DFT results

HSE06 at r2SCAN's lattice run on α-Al2O3 (space group R-3c), C on O's site next to Hf on Al's site, charge 0, C1 symmetry finished: ⟨d(C–Al)⟩ over 2 Al neighbors of the defect C = 1.916 angstrom